Simulation summary

According to PBEsol on r2SCAN+rVV10 geometries, an unsupported (101) nanosheet comprising 5 cationic layers of t-Hf0.5Zr0.5O2 (P42/nmc) (orientation given in the axes of a 3.6 × 3.6 × 5.2 Å cell, Hf planes alternating with Zr planes, 1 NH3 per surface, in-plane cell area 45 Å²) (remark: not checked against measurements; it may have no barrier to the lower form; sensitive to the arrangement of H; only metastable) has an abs(E_vac(top face) − E_vac(bottom face)) of 0.18 eV.

According to LDA on r2SCAN+rVV10 geometries, a free-standing ZrO2 slab (parent phase: monoclinic P21/c, orientation: (011), cation layers: 8) (2 H2O adsorbed on each surface per 38 Å² cell) (remark: not checked against measurements; sensitive to the arrangement of H) has an abs(E_vac(top face) − E_vac(bottom face)) of 0.01 eV.

At the PBEsol on r2SCAN+rVV10 geometries level, a free-standing (110) film of 8 cation layers cut from monoclinic (P21/c) HfO2 (with 3 NH3 taken up on each face per 38 Å² cell) (remark: not checked against measurements; some molecules are loosely bound and turn easily; sensitive to the arrangement of H) shows an abs(E_vac(top face) − E_vac(bottom face)) of 0.01 eV.

According to PBEsol on r2SCAN+rVV10 geometries, a freestanding corundum-type Al2O3 (α phase, R-3c) nanosheet with (01-12) faces and a thickness of 8 cation layers (1 adsorbed HF per face per 24 Å² surface unit cell, indices based on a 4.8 × 4.8 × 13.0 Å unit cell) (remark: not checked against measurements; sensitive to the arrangement of H) has an abs(E_vac(top face) − E_vac(bottom face)) of 0.00 eV.

According to r2SCAN+rVV10, a free-standing (101) film of 4 cation layers cut from anatase (I41/amd) TiO2 (2×1 cell, with 1 H2O taken up on each face per 39 Å² cell) (remark: not checked against measurements; sensitive to the arrangement of H) has an abs(E_vac(top face) − E_vac(bottom face)) of 0.00 eV and a Δ(E_vac − E_VBM) relative to the bare film (bulk VBM, mean of the two faces) of -0.55 eV.